Within DFT-r2SCAN, NaIr4S8 [Cm, monoclinic] is found to have a shortest Ir–S bond length of 2.27 Å and a shortest Na–S bond length of 2.80 Å.
Ni(OH)Cl [R3m, rhombohedral] was studied in r2SCAN+U+rVV10, where its shortest O–H bond length equals 0.97 Å, its shortest Ni–O bond length equals 2.08 Å and its shortest Ni–Cl bond length equals 2.41 Å.
Within DFT-r2SCAN, CoCuGa2 [P4/mmm, tetragonal] is found to have a shortest Co–Ga bond length of 2.49 Å and a shortest Cu–Ga bond length of 2.57 Å.
Within DFT-r2SCAN, Sc6P2SeS3 [C2/m] is found to have a shortest Sc–S bond length of 2.56 Å, a shortest Sc–P bond length of 2.58 Å and a shortest Sc–Se bond length of 2.74 Å.
Sr4PdGa3 [Pmm2] was studied in DFT-r2SCAN, where its shortest Pd–Ga bond length equals 2.53 Å, its nearest-neighbour spacing d(Ga–Ga) equals 2.61 Å, its shortest Sr–Pd bond length equals 3.25 Å and its shortest Sr–Ga bond length equals 3.26 Å.
Li2ErYSe4 [P2/m, monoclinic] was studied in DFT-r2SCAN, where its shortest Er–Se bond length equals 2.83 Å, its shortest Li–Se bond length equals 2.83 Å and its shortest Y–Se bond length equals 2.85 Å.
Cr2Mn [Cmcm, orthorhombic] was studied in DFT-r2SCAN, where its shortest Cr–Mn bond length equals 2.59 Å.
BaAu5 [P6/mmm, hexagonal] was studied in DFT-r2SCAN, where its nearest-neighbour spacing d(Au–Au) equals 2.82 Å and its shortest Ba–Au bond length equals 3.37 Å.